Computed values

formula & space group & functional & remark & total magnetic moment per atom [μ_B/atom] \\
\hline
O3 Se1 Sr1 & Pnma & r²SCAN+rVV10 & - & 0.00 \\
Zr3AlGe2Si3 & Fdd2 & r2SCAN & - & 0.00 \\
hexagonal GeSe & - & optB86b-vdW & - & 0.00 \\
As2 Ge2 Ir6 K1 Si2 Sr2 & I4/mmm & r2SCAN & - & 0.00 \\
Dy15 O25 Tl1 & P1 & r2SCAN & 4f moments left out & 0.00 \\
palladium telluride PdTe₂ & Pa-3 & r2SCAN & - & 0.00 \\
calcium titanium oxide CaTi₃O₅ & P2₁/m & r²SCAN+U & - & 0.00 \\
cobalt silicide Co₇Si₁₈ & C2/m & r2SCAN & - & 0.00 \\
cobalt gallium boride Co₆GaB₂ & Immm & r2SCAN & - & 0.82 \\
Ag1 O1 Te1 Y1 & P4/nmm & r2SCAN & - & 0.00 \\
Al2 N4 Si1 Zn1 & I-4 & r2SCAN & - & 0.00 \\
Bi2GeTeO8 & C2 & r2SCAN & - & 0.00 \\
strontium bismuth telluride Sr₄Bi₂Te & I-42d & r²SCAN+rVV10 & - & 0.00 \\
BaZrOs3PtAl3 & Pmmn & r2SCAN & - & 0.00 \\
CuMg5O6 & C2/m & HSE06 & - & 0.00 \\
Pd2 Rh1 Sb1 Te2 & Pnma & r2SCAN & - & 0.00 \\
F2 H1 In1 K2 S2 & C222₁ & r²SCAN+rVV10 & - & 0.00 \\
Be11SnSe12 & P-31m & HSE06 & - & 0.00 \\
molybdenum germanide Mo₃Ge₅ & P-4n2 & r2SCAN & - & 0.00 \\
barium zinc aluminum silicide Ba₄Zn₃Al₄Si₁₆ & P-43n & r2SCAN & - & 0.00 \\
intermetallic Ir₂TiAl & I4/mmm & OFR2 & - & 0.00 \\
magnesium bismuth iodide Mg₂BiI & I-42d & r²SCAN+rVV10 & - & 0.00 \\
As1 Cd1 P1 & I2₁2₁2₁ & r2SCAN & - & 0.00 \\
sodium cobalt aluminum arsenide NaCo₄Al₂As₂ & P4/mmm & r2SCAN & the magnetic order is undecided & 0.00 \\